First-principles data

At the DD-r²SCAN level, silicon substituting for nitrogen in wurtzite aluminum nitride (spin state with total moment 3 μB for defect charge +2 and 2 μB for defect charge +1) (remark: the spin is unsure; such barriers missed their lab check, and real ones can be far lower) shows a classical barrier for hole capture at charge state +1 (configuration-coordinate diagram) of 0.79 eV and a Marcus activation energy for hole capture by the defect in charge state +1 of 0.61 eV. According to DD-RSH-CAM, gold substituting for germanium in zinc blende GeSi (F-43m) has an E_ZPL (electron capture, initial charge 0) of 0.51 eV. According to a collision-limit estimate on ωB97M(2)//PBE0-D3(BJ), the gas-phase reaction AlH2(NEt2) → AlH2 + NEt2 (remark: not checked against measurements) has an upper-bound log10 k(p→∞) at 200 °C, with k in s⁻¹ of -25.0, an upper-bound log10 k(p→∞) at 300 °C, with k in s⁻¹ of -17.4 and an upper-bound log10 k(p→∞) at 400 °C, with k in s⁻¹ of -12.0. At the r²SCAN+rVV10 level, Gd-doped monoclinic Hf0.5Zr0.5O2 (P21/c) with Gd on 12.5% of cation sites and charge-compensating vacancies on 3.12% of O sites (zero stress, one Hf14Zr14Gd4O62 special quasirandom structure (SQS)) shows an effective number of nearest neighbors of Gd of 6.7, an average bond length of Gd of 2.310 Å, an effective number of nearest neighbors of Hf of 6.5, an average bond length of Hf of 2.120 Å, an effective number of nearest neighbors of Zr of 6.5 and an average bond length of Zr of 2.138 Å. At the HSE06 on r²SCAN geometries level, an O atom (bonded to 2 In, 1 Ga and 1 Zn; 3.73 Å from the defect) at interstitial H (charge -1; as a hydroxyl; nearest metals Zn at 2.5 Å, Zn at 2.6 Å, In at 2.7 Å, In at 2.9 Å and Zn at 2.9 Å) in amorphous multicomponent oxide with In, Ga and Zn cations in a mole ratio of 2:1:3 (remark: such values missed their lab check; a learned potential made the glass; it may ionize in a larger cell; metals trap two of the electrons, and in HSE06 such forms are almost never as stable as charge +1) shows a ¹⁷O quadrupolar coupling constant C_Q of -3.16 MHz. At the rev-vdW-DF2 level, Hacac adsorbed on Al/Sc-terminated Al3Sc(111) (Hacac: acetylacetone (enol)) (remark: this method missed its lab check on binding energies) shows a harmonic free energy of adsorption at 10 Pa and 200 °C of -0.23 eV, a harmonic free energy of adsorption at 10 Pa and 300 °C of 0.06 eV and a harmonic free energy of adsorption at 10 Pa and 400 °C of 0.34 eV. At the HSE06 level, Pca2₁ Hf0.5Zr0.5O2 with 18.8% La on cation sites, compensated by vacancies on 4.69% of O sites (no applied stress, random alloy modelled by one Hf13Zr13La6O61 SQS, single-domain, axis convention: 1 the longest axis, 3 parallel to P on the fluorite-referenced branch) (remark: not checked against measurements; the polar phase is strongly distorted) shows a piezo coefficient d31 of -2.5 pm/V, a piezo coefficient d32 of -1.0 pm/V, a piezo coefficient d15 of -4.2 pm/V and a piezo coefficient d24 of 7.4 pm/V. According to one-shot HSE06 on r²SCAN+rVV10 orbitals and geometries, a free-standing (101) film of 8 cation layers cut from polar orthorhombic (Pca21) ZrO2 (polar axis c, with 1 × (O replaced by 2 Cl) on each face per 37 Å² cell, faces named by its polarization as cut) (remark: not checked against measurements; the film left that phase as it relaxed, and what it became depends on the search) has a slab excess energy over the bulk crystal and isolated HCl and H2O at 0 K, divided by the combined area of both faces of 0.449 J m-2, a total energy referenced to the monoclinic (P21/c) bulk crystal and isolated HCl and H2O at T = 0 K of 192.2 meV per cation and a ΔE_rxn per O exchanged for 2 Cl (clean-slab reference, HCl consumed, H2O formed, negative if favored) of -3.082 eV.